| Crystal | Symmetry | System | Functional | Remark | Result | measured |
|---|---|---|---|---|---|---|
| Pd4Al | P213 | Ni substituting for Pd (site 1 of 2), 6.25% Ni | v2-sregTM | - | density of states within about 0.4 eV of the Fermi energy 0.728 states/eV per atom | - |
| Y2IrGa3 | P63/mmc | - | DFT-HSE06 | - | density of states within about 0.4 eV of the Fermi energy 0.229 states/eV per atom | - |
| monoclinic ordered Mg0.5Cd0.5S0.5Se0.5 | Cm | neutral antisite Se on the S sublattice (SeS) (next to 2 Cd and 2 Mg), relative to the pure elements, supercell of 36 atoms | DFT-PBEsol | - | E_f 0.29 eV | - |
| InAlAsSb | P3m1 | (11-20) surface, 10.8 Å film | CHGNet 0.3.0 (machine-learned potential) | - | surface energy 0.21 J/m² | - |
| monoclinic Ba3Zn4Si4 | C2/m | Cd-on-Zn substitution (CdZn) (4-fold site), 1/12 substitution | HSE12s | - | density of states within about 0.4 eV of the Fermi energy 0.244 states/eV per atom | - |
| rhombohedral TiTaCo3Cu | R3m | - | DFT-PBEsol | - | density of states within about 0.4 eV of the Fermi energy 1.340 states/eV per atom | - |
| tetragonal Ti3VFe4 | P4/mmm | - | DFT-PBEsol | - | mean atomic volume 12.1 Å³/atom | - |
| BaAu2GeS2Se2 | P21212 | - | DFT (LDA) | - | ΔE_f -0.72 eV/atom | - |
| Pb7SnS8 | I4/mmm | Sb substituting for Pb (site 1 of 2), 1 in 14 | DFT (LDA) | doubtful: it includes the strain energy of another functional's geometry | ΔE_sub 1.39 eV | - |
| Sc5Sb4S | I4/mmm | (001) surface, 14.2 Å film | r2SCAN+D3(BJ)-ATM+SOC | - | density of states within about 0.2 eV of the Fermi energy 0.256 states/eV per atom | - |
| orthorhombic Ti2Pt3 | Cmcm | - | MEAM (force field) | - | Voigt–Reuss–Hill shear modulus 79.04 GPa; Young's modulus (Voigt–Reuss–Hill average) 212.2 GPa; polycrystalline Poisson's ratio ν (Hill average) 0.342; isotropic aggregate V_P 4.769 km s⁻¹; v_t (polycrystal) 2.334 km s⁻¹; Debye characteristic temperature from elastic data 312.5 K | - |
| cubic RbK2Bi | Fm-3m | Sr-on-Rb substitution (SrRb), 1/8 substitution | DFT-r2SCAN | doubtful: the moment doesn't fit the electron count, so bands are partly filled on this k-mesh | total spin moment per cell 0.750 μ_B; highest spin moment of any atom 0.045 μ_B | - |
| VReCoPt | P2/m | - | MACE-MPA-0 (machine-learned potential) | - | incompressibility 271 GPa | - |
| V3CrAl2C2 | P3m1 | - | DFT-HSE06 | - | density of states within about 0.2 eV of the Fermi energy 0.414 states/eV per atom | - |
| RuCu3Zn4 | P4/mmm | neutral Zn vacancy, 32-atom cell, from the pure elements | AM05 | doubtful: it includes the strain energy of another functional's geometry | E_f 2.19 eV | - |
| rhombohedral Ti2Pd2Sn | R-3m | (10-11) slab, 7.4 Å slab | MS0 | - | density of states within about 0.2 eV of the Fermi energy 0.616 states/eV per atom; degree of spin polarisation around E_F 3.07 %; highest spin moment of any atom 1.157 μ_B | - |
| triclinic AuAsS4 | P-1 | neutral antisite Au on the S sublattice (AuS) (site 3 of 4), 36-site supercell | r2SCAN+D3(BJ) | - | average outward movement of the atoms coordinating the defect site -0.152 Å; largest host-atom relaxation distance 0.474 Å | - |
| tetragonal ordered Hf0.5Zr0.5TaSi | I4mm | (100) slab, 7.6 Å slab | DFT-r2SCAN | - | WF 4.14 eV | - |
| rhombohedral Mg3Ni2In2 | R-3m | (0001) slab, 13.9 Å slab | PET-OMat-S (machine-learned potential) | - | surface energy 0.81 J/m² | - |
| rhombohedral Mg2Au4CuSn | R-3m | neutral Au vacancy (VAu) (14-fold site), 32-site supercell | MN15-L | - | density of states within about 0.4 eV of the Fermi energy 0.280 states/eV per atom | - |
| V2Mo5 | C2/m | (001) surface, 13.6 Å film | DFT-HSE06 | - | theoretical bandgap energy 0.00 eV | - |
| tetragonal MgYSc4 | P4/mmm | - | DFT-PBEsol | - | density of states within about 0.4 eV of the Fermi energy 1.546 states/eV per atom | - |
| trigonal SrBi2O6 | P-31m | Ti-on-Bi substitution (TiBi), 1/6 substitution | TM | - | total spin moment per cell 1 μ_B; highest spin moment of any atom 0.132 μ_B | - |
| orthorhombic MnFeB2 | Amm2 | (010) slab, 4.3 Å slab | DFT-r2SCAN | - | theoretical bandgap energy 0.00 eV | - |
| Sc3Zn4Al2 | C2/m | (001) surface, 14.5 Å film | r2SCAN+D3(BJ)-ATM | - | density of states within about 0.2 eV of the Fermi energy 0.503 states/eV per atom | - |
| cubic NbIrCu4 | F-43m | neutral antisite Nb on the Cu sublattice (NbCu), 24-site supercell | DFT-r2SCAN | - | average outward movement of the atoms coordinating the defect site 0.071 Å; largest host-atom relaxation distance 0.087 Å | - |
| monoclinic Hf5In2 | C2/m | (100) slab, 18.9 Å slab | DFT-HSE06 | - | density of states within about 0.2 eV of the Fermi energy 0.589 states/eV per atom | - |
| anatase HfO2 | I41/amd | (110) slab, 8.4 Å slab | DFT (LDA) | - | conduction band minimum below the vacuum level 2.86 eV | HfO2 (phase not stated): electron affinity 2.5 eV |
| hexagonal ScRuSi | - | - | DFT-r2SCAN | - | density of states within about 0.2 eV of the Fermi energy 0.233 states/eV per atom | - |
| monoclinic Ni3AuPb6 | C2/m | - | WC | - | density of states within about 0.4 eV of the Fermi energy 0.516 states/eV per atom | - |
| tetragonal Ta3W4Mo | P4/mmm | (110) slab, 6.8 Å slab | DFT-PBEsol | - | WF 4.82 eV | - |
| tetragonal TiCuSb | I4/mmm | neutral Ti vacancy (VTi), 30-site supercell | r2SCAN+SOC | - | density of states within about 0.4 eV of the Fermi energy 0.513 states/eV per atom | - |